Simulation summary

## CaZrV2O8 (calcium zirconium vanadium oxide) (#119), Hf dopant on a vanadium site (site 1 of 2), 1/6 substitution
PBEsol results
substitution energy: 1.20 eV

## Ca2BiAs (calcium bismuth arsenide) (#123), Sn dopant on a Bi site, 1/8 substitution
r2SCAN results
substitution energy: 0.37 eV